First-principles data

tetragonal BaZnAsF in P4/nmm by DFT (r2SCAN) -> mean α_L (100 K) 11.8 ×10⁻⁶ K⁻¹, mean α_L (200 K) 15.4 ×10⁻⁶ K⁻¹, mean α_L (300 K) 16.3 ×10⁻⁶ K⁻¹, mean α_L (400 K) 16.6 ×10⁻⁶ K⁻¹, mean α_L (500 K) 16.8 ×10⁻⁶ K⁻¹, mean α_L (700 K) 16.9 ×10⁻⁶ K⁻¹